NiSi [Pnma, orthorhombic], Y incorporated on the Si sublattice (Y_Si) by optB86b-vdW on r2SCAN geometries (remark: not checked against measurements) => dissolution energy of Y with elemental bulk Y and Si as reference states 0.97 eV
RuAl [Pm3̄m, cubic], interstitial S atom (Sᵢ), most stable position, S coordination: 2 Al + 4 Ru, S precursor: H₂S, by-product: H₂ by r²SCAN (remark: not checked against measurements) => energy of solution ΔE_sol (ZPE not included) 3.01 eV, dissolution energy including zero-point vibrational energy 2.95 eV
Mo [Im3̄m, cubic], interstitial Br atom (Brᵢ), energetically most favorable site, Br supplied by HBr precursor, H₂ given off by RPBE on rescaled r2SCAN geometries (remark: not checked against measurements; the small cell strains the interstitial, raising its energy) => energy of solution ΔE_sol (ZPE not included) 8.97 eV, zero-point-corrected dissolution energy (zero-point term from r²SCAN) 9.00 eV
Co [Fm3̄m, cubic], interstitial C atom (Cᵢ), ferromagnetic, lowest-energy site, C coordinated by 6 Co, C referenced to diamond by RPBE (remark: this method missed its lab check on heats of solution) => energy of solution ΔE_sol (ZPE not included) 0.52 eV
Tl dissolved interstitially in low-k organosilicate glass (SiCOH) with two CH3 groups for every three Si, q = +1, midgap Fermi level, mean over the most stable site in each supercell by r2SCAN+rVV10 on r2SCAN geometries (remark: not checked against measurements; the glass is a bond-switching model) => E_sol (ref. bulk Tl) 0.14 eV, E_sol vs. isolated Tl atom -2.22 eV
Nb [Im3̄m, cubic], substitutional Al (Al_Nb) by optB86b-vdW on r2SCAN geometries (remark: not checked against measurements) => dissolution energy of Al, referenced to bulk Al -0.66 eV
non-crystalline AlN, one N2 molecule, min.-energy site, 1 cell, d(center–nearest atom) = 2.11 Å in pristine glass, min. contact d(N···Al) = 1.90 Å by r2SCAN+rVV10 (remark: not checked against measurements; a learned potential made the glass; for the intact gas, which may also react with the glass; the gas is partly an ion, which semilocal DFT favours) => binding energy of the dissolved species in the host (free gas as zero, negative if bound) 2.52 eV, ΔZPE of dissolution 0.08 eV
a-SiBCN containing 8 at.% H (Si₂₈B₂₄N₅₄C₈H₁₀ cell), one CH4 molecule, min.-energy site, 1 cell, d(center–nearest atom) = 3.06 Å in pristine glass, min. contact d(H···B) = 2.61 Å by rev-vdW-DF2 on r2SCAN+rVV10 geometries (remark: not checked against measurements; the glass is a bond-switching model; bonds of the glass change; for the intact gas, which may also react with the glass; counted from a lower form of the glass) => binding energy of the dissolved species in the host (free gas as zero, negative if bound) -0.31 eV
MoP [P-6m2], Cu on P's site, rich limits set by the pure elements or spontaneous vacancies, ignoring other compounds by RPBE on r2SCAN geometries (remark: not checked against measurements) => E_sol(Cu), Mo-rich, μ_Cu = E_bulk(Cu) 1.17 eV, E_sol(Cu), P-rich, μ_Cu = E_bulk(Cu) 2.43 eV
RhSi [Pnma, orthorhombic], N at a vacancy trap on the Si sublattice, 2 Si and 3 Rh around the N atom, energy to form the vacancy counted, N₂ gas as the N source, removed Si placed in a pure Si reservoir by r²SCAN (remark: not checked against measurements) => energy of solution ΔE_sol (ZPE not included) 4.01 eV, dissolution energy including zero-point vibrational energy 4.00 eV
TiC [Fm3̄m, cubic], Mg incorporated on the Ti sublattice (Mg_Ti), chemical-potential range limited by precipitation of the pure elements or by vacancies forming spontaneously, without other compounds as competing phases by RPBE on r2SCAN geometries (remark: not checked against measurements) => E_sol(Mg), Ti-rich, μ_Mg = E_bulk(Mg) 3.22 eV, E_sol(Mg), C-rich, μ_Mg = E_bulk(Mg) 2.72 eV
Ni₃Al [Pm3̄m, cubic], H at a vacancy trap on the Ni sublattice, H coordinated by 5 Ni, vacancy formation energy included, H referenced to gas-phase H₂ and removed Ni to elemental Ni by PBEsol on rescaled r2SCAN geometries (remark: not checked against measurements; run without spin, though r2SCAN would give the crystal moments) => energy of solution ΔE_sol (ZPE not included) 0.82 eV, zero-point-corrected dissolution energy (zero-point term from r²SCAN) 0.85 eV
Al3Sc [Pm-3m], Ru on Sc's site by r²SCAN (remark: not checked against measurements) => dissolution energy of Ru with elemental bulk Ru and Sc as reference states 1.55 eV
an extra V atom in amorphous SiO2, charge 0, mean over cells' lowest sites by HSE06 on r2SCAN geometries (remark: not checked against measurements; a learned potential made the glass) => E_sol vs. isolated V atom -1.71 eV
amorphous ZrO2, one Kr atom, at one cell's lowest site, centred 2.2 Å from the nearest atom of the undisturbed glass, closest contact Kr to O 2.64 Å by r2SCAN on r2SCAN+rVV10 geometries (remark: not checked against measurements; a learned potential made the glass) => binding energy of the dissolved species in the host (free gas as zero, negative if bound) 2.18 eV
an extra Cu atom in hydrogenated amorphous silicon, with 10% H, charge -1, Fermi level at mid-gap, mean over cells' lowest sites by r2SCAN+rVV10 on r2SCAN geometries (remark: not checked against measurements; a learned potential made the glass; the glass settled further in some cells) => E_sol (ref. bulk Cu) 0.29 eV, E_sol vs. isolated Cu atom -3.85 eV
an extra Ca atom in hydrogenated amorphous silicon nitride (SiN:H) with 20% H, charge 0, mean over cells' lowest sites by HSE06 on r2SCAN geometries (remark: not checked against measurements; the glass is a bond-switching model; the guest binds to a flaw of the glass in some cells) => E_sol vs. isolated Ca atom -3.78 eV
V₂N [P3̄1m, trigonal], Cu incorporated on the vanadium sublattice (Cu_V), chemical-potential range limited by precipitation of the pure elements or by vacancies forming spontaneously, without other compounds as competing phases by optB86b-vdW on r2SCAN geometries (remark: not checked against measurements) => E_sol(Cu), V-rich, μ_Cu = E_bulk(Cu) 2.75 eV, E_sol(Cu), N-rich, μ_Cu = E_bulk(Cu) 1.11 eV
TiAlN₂ [I4₁/amd, tetragonal], O at a vacancy trap on the Al sublattice, O next to 2 Al and 3 Ti and 1 N, host N displaced off the lattice sites, including the vacancy's formation, O taken from O2 gas, removed Al referred to the pure element by RPBE on rescaled r2SCAN geometries (remark: not checked against measurements; a site further from the vacancy may bind it more) => energy of solution ΔE_sol (ZPE not included) 1.79 eV, zero-point-corrected dissolution energy (zero-point term from r²SCAN) 1.84 eV
Sn atom inserted into amorphous Ta₇₅Si₂₅, starting positions at the largest voids, after relaxation, mean over sites by PBEsol on r2SCAN geometries (remark: not checked against measurements; a learned potential made the glass) => E_sol (ref. bulk Sn) 1.92 eV
an extra Cu atom in amorphous Ga2O3, charge +1, Fermi level at mid-gap, mean over cells' lowest sites by PBEsol on r2SCAN geometries (remark: not checked against measurements; a learned potential made the glass; the glass settled further in some cells) => E_sol (ref. bulk Cu) -0.26 eV, E_sol vs. isolated Cu atom -4.33 eV
an extra K atom in hydrogenated amorphous carbon (a-C:H) with 36% H, charge +1, Fermi level at mid-gap, mean over cells' lowest sites by DD-PBE0 on r2SCAN geometries (remark: not checked against measurements; the glass is a bond-switching model; the glass settled further in some cells) => E_sol vs. isolated K atom -0.98 eV
extra potassium atom in CH₂-bridged organosilicate glass (SiCOH) with a CH₂ bridge fraction of 0.25, q = +1, midgap Fermi level, mean over the most stable site in each supercell by r2SCAN+rVV10 on r2SCAN geometries (remark: not checked against measurements; the glass is a bond-switching model) => E_sol (ref. bulk K) -1.80 eV, E_sol vs. isolated K atom -2.71 eV
an extra Sn atom in hydrogenated amorphous silicon carbonitride (SiCN:H) with 39% H, charge +2, Fermi level at mid-gap, mean over cells' lowest sites by r²SCAN (remark: not checked against measurements; the glass is a bond-switching model; the glass settled further in some cells) => E_sol (ref. bulk Sn) 3.51 eV, E_sol vs. isolated Sn atom 0.38 eV